## fluorinated monoclinic HfO2(-111), with 18.3 F per nm², intact adsorbed SiH(NMe2)3, coverage 0.76 per nm²
r2SCAN on r2SCAN+rVV10 geometries results
remark: the surface is metastable, as it has a lower form; a bond of the surface opens
shift of the vacuum level by the adsorbate (relative to the adsorbate-free surface): -2.87 eV

## OH/H-terminated Ge(100)-(2×1) (one of each per dimer, all OH on the same side of the dimer row), reacted HBr (split into Br (with no bond to the surface) and H (on O)), adsorbed at an areal density of 0.78/nm²
r2SCAN on r2SCAN+rVV10 geometries results
remark: other products may be lower
shift of the vacuum level by the adsorbate (relative to the adsorbate-free surface): 0.26 eV